compound, symmetry, method, magnetic moment per atom [Bohr magnetons per atom]
Cs2LiFeF6, P-3m1, HSEsol, 0.50
orthorhombic Mn₂Ni₆Zr₃, "Pmmn, no. 59", PBE, 0.00
Mn2SbPSe6, R3, rVV10, 0.80
cubic MoNiSi, "F4̄3m, no. 216", r2SCAN, 0.63